First-principles data

A C atom (in a molecule with no bond to the surface; bonded to H and 2 C; one of 4 alike) of intact adsorbed benzotriazole on α-cristobalite SiO2(101) surface with 4.9 single silanol groups per nm² (coverage 0.61 per nm²) was studied in r2SCAN ΔSCF on r2SCAN+rVV10 geometries (remark: not checked against measurements), where its core-level C 1s binding-energy shift (relative to C bonded to H and 2 C in gaseous benzotriazole, 1.38 and 1.41 Å from its heavy neighbours) equals -0.04 eV, its initial-state part of the C 1s shift (relative to C bonded to H and 2 C in gaseous benzotriazole, 1.38 and 1.41 Å from its heavy neighbours) equals 0.53 eV and its final-state (screening) part of the C 1s shift (relative to C bonded to H and 2 C in gaseous benzotriazole, 1.38 and 1.41 Å from its heavy neighbours) equals -0.57 eV.

Within RPBE//rev-vdW-DF2, the elementary step OCHCHCO* + * → OCCHCO* + H* on Co(0001) is found to have an ETS − EIS, with the adsorbed reactant as initial state of 0.26 eV and a saddle-point energy with respect to the gaseous reactant of -0.18 eV.

Mo2NiB2 (Immm) (r2SCAN structure, axes a < b < c) was studied in PBEsol, where its average Fermi velocity equals 3.74 ×10⁵ m/s.

the surface reaction BF_ads + H_ads → HF_ads + B_ads on Mo(321) was studied in RPBE//rev-vdW-DF2 (remark: only an estimate, as no saddle converged), where its energy barrier measured from the isolated adsorbed reactants equals 1.73 eV.

the elementary step CH3CH(CH3)O* + * → CH3C(CH3)O* + H* on Ru(0001) was studied in r2SCAN+rVV10//rev-vdW-DF2 (remark: the same calculation in rev-vdW-DF2 missed its lab check), where its ETS − EIS, with the adsorbed reactant as initial state equals 0.79 eV.

Within HSE06 on r2SCAN geometries, an In atom (bonded to 4 O; to 5 O without the defect; 2.19 Å from the defect) at an O vacancy holding one H (charge -1; as H on metal; the missing O was bonded to 3 In; nearest metals In at 1.8 Å, In at 1.9 Å, In at 2.2 Å, In at 3.5 Å and In at 3.5 Å) in non-crystalline In2O3 (remark: such values missed their lab check, which had only other elements; a learned potential made the glass; it may ionize in a larger cell; metals trap two of the electrons, and in HSE06 such forms are almost never as stable as charge +1) is found to have a C_Q (e²qQ/h) of ¹¹⁵In of -393 MHz.

Within transition-state theory on RPBE//r2SCAN+rVV10, the reaction PH3(g) → PH2* + H* (dissociative adsorption) at the two atoms of one dimer (bare Si and bare Si) on otherwise Br-terminated Si(001)-(2×1) (2.36 nm² cell) (remark: r2SCAN+rVV10 missed its lab check on barriers) is found to have a log10(rate/s⁻¹) per free site from the gas at 1 Torr, 600 °C of 2.4, a log10(rate/s⁻¹) per free site from the gas at 1 Torr, 800 °C of 2.4, a log10(rate/s⁻¹) per free site from the gas at 1 Torr, 1000 °C of 2.4, a log10 of the surface reaction rate constant in s⁻¹, starting from the adsorbed state, at 400 °C of 8.5, a log10 of the surface reaction rate constant in s⁻¹, starting from the adsorbed state, at 600 °C of 9.5 and a log10 of the surface reaction rate constant in s⁻¹, starting from the adsorbed state, at 800 °C of 10.1.

Within r2SCAN+rVV10, a surface Al atom (bonded to 4 O, and to Si of the adsorbate; 1.4 Å below the adsorbate-free surface's top heavy atom) beside reacted SiH2 (turned into H3OSi (with OH from the slab, on Al)) on amorphous Al2O3 with 7.2 OH per nm² (coverage 0.90 per nm²) (remark: one small patch, and a learned potential made the glass; the surface is metastable, as it has a lower form; other products may be lower) is found to have a shortest Al–O bond length of 1.77 angstrom, a longest Al-O bond distance of 2.17 angstrom and a surface–adsorbate Al–Si bond length of 2.46 angstrom.

Within r²SCAN, Mo/Si-terminated A15 Mo3Si(100) under a thin melt-quenched SiO2 layer (layer of 38 atoms per nm², mean of 2 samples, 95 Å² surface cell) (remark: not checked against measurements; a learned potential made the layer) is found to have a fraction of reflected electrons with conserved in-plane wavevector of 0.63 and a share of reflected electrons that change band of 0.48.

Within PBEsol, tetragonal (P42/nmc) Hf0.5Zr0.5O2 with Ni on 6.25% of the cation sites and compensating vacancies on 3.12% of the O sites (stress-free, one quasi-random Hf15Zr15Ni2O62 cell) (remark: not checked against measurements) is found to have a shortest lattice parameter of the pseudocubic cell of 5.053 angstrom, an intermediate-length cell edge in the pseudocubic setting of 5.059 angstrom and a max(apc, bpc, cpc) of 5.143 angstrom.

The etch step CF4(g) → CF3 (on 1 O) + F (on 1 Hf) (CF4 breaking its C-F bond) on bare a-HfO2 slab (1.19 nm² cell) was studied in r2SCAN+rVV10 (remark: not checked against measurements; one patch of a glass that a learned potential made), where its energy barrier from the adsorbed state equals 1.66 eV, its saddle-point energy relative to the separated reactants equals 1.16 eV, its energy barrier for the back reaction equals 3.34 eV and its overall energy barrier (largest energy rise from any state to any later state) equals 1.66 eV.

Within r²SCAN, W in solid solution in TiB2 (P6/mmm, hexagonal) (rich limits set by the pure elements or spontaneous vacancies, ignoring other compounds) (remark: this method missed its lab check; may not be converged with the cell's size; this route is in doubt) is found to have a Ti-rich equilibrium activation enthalpy of diffusion via V_Ti, with its most stable site as the zero of energy of 12.36 eV and an activation energy for Ti-vacancy-mediated diffusion at equilibrium under B-rich conditions, referenced to the most stable site of 9.00 eV.

Within B2GP-PLYP-D3(BJ)//ωB97X-D3(BJ), the gas-phase ion-pair formation e⁻ + RhMe(CO)4 → RhMe(CO)3⁻ + CO⁺ + e⁻ (remark: not checked against measurements) is found to have a thermochemical threshold Eth(0 K) of 13.77 eV.

Within optB88-vdW//rev-vdW-DF2, loss of one H atom from adsorbed CH3CHCH to the surface, forming CH2CHCH* and H*, on Si-terminated WSi2(112) in the tetragonal phase (remark: not checked against measurements) is found to have a ΔE of reaction with adsorbates at infinite separation of -0.29 eV.

Within transition-state theory on r2SCAN+rVV10 with PBEsol's prefactor, a single Rh adatom at an Mn-substituted A-type step of Rh(111), with every second edge atom replaced by Mn (remark: this method missed its lab check on barriers; the adatom is metastable, as it's lower once it enters or rearranges the surface; the added element's arrangement is assumed) is found to have an edge-diffusion jump rate per path along the base of the step at 25 °C of 0.070 s⁻¹, an edge-diffusion jump rate per path along the base of the step at 100 °C of 44 s⁻¹, an edge-diffusion jump rate per path along the base of the step at 250 °C of 69000 s⁻¹ and an edge-diffusion jump rate per path along the base of the step at 400 °C of 4.1e+06 s⁻¹.

A Ga atom (bonded to 4 O; 3.75 Å from the defect) at an O vacancy holding one H (charge +1; as H on metal; the missing O was bonded to 2 In and 1 Ga; nearest metals Ga at 1.8 Å, In at 2.3 Å, In at 2.4 Å, Ga at 3.3 Å and Zn at 3.4 Å) in underdense amorphous InGaZnO4 of density 4.75 g/cm³ was studied in LAK on r2SCAN geometries (remark: such values missed their lab check; a learned potential made the glass), where its ⁷¹Ga C_Q equals 25.0 MHz.